Calculated properties

At the rev-vdW-DF2 level, the band of the antisymmetric N-H stretch of NH2 bonded to N and Ru (one mode per cell) at the reacting site after the step O-Ru(EtCp)* + N2H4 → O-Ru(NHNH2)* + EtCpH (earlier: Ru(EtCp)(dmpd) binds at O-H and loses dmpd as Hdmpd; dmpd = 2,4-dimethylpentadienyl) on (101) surface of α-cristobalite SiO₂ with 4.9 Q³ silanols/nm² (lateral cell size 1.6 nm²) (remark: such values missed their lab check in r2SCAN+rVV10; the product may have lower forms) shows a harmonic frequency of 3373 cm⁻¹.